Calculated properties

According to PBEsol, hexagonal ZnS in P6$_3$mc, hexagonal (-0.8% biaxial strain parallel to (0001)) has a mean electron mass of 0.17 m_e. When unstrained ZnS (phase not stated) is measured, the electron mass is 0.28 m_e (at Γ). According to Stillinger-Weber (force field), rhombohedral ordered Hg$_{0.8}$Zn$_{0.2}$S in R3m, rhombohedral (-1.6% biaxial strain parallel to (10$\bar{1}$0)) has a volume of 24 Å³/atom. According to PBEsol, 24R-SiC (+0.75% biaxial strain parallel to (0001)) has a strain normal to the (0001) plane of -0.156 %. At the WC level, Co6PtNi in P-6m2 shows a density of states within about 0.2 eV of the Fermi level of 0.691 states/eV per atom, a spin polarisation near the Fermi level of -49.80 % and a largest spin moment on one atom of 1.730 μB. According to vdW-DF, rhombohedral ordered CdS$_{0.5}$Se$_{0.5}$ in R3m, rhombohedral (+1% biaxial strain parallel to (0001)) has a mean electron mass of 0.08 m_e. According to MACE-MPA-0 (machine-learned potential), trigonal Ti$_4$S$_2$Se$_3$Te$_3$ in P3m1, trigonal (remark: doubtful: it includes the strain energy of another functional's geometry) has an energy of formation of -0.9 eV/atom. According to GFN1-xTB (tight binding), trigonal ordered WS$_{1.75}$Te$_{0.25}$ in P3m1, trigonal (-3% [11$\bar{2}$0] uniaxial strain) has a volume of 17 Å³/atom. At the PBEsol level, monoclinic Ta$_4$Co$_7$Ni in C2/m, monoclinic shows a net moment of 0.1 μB/atom.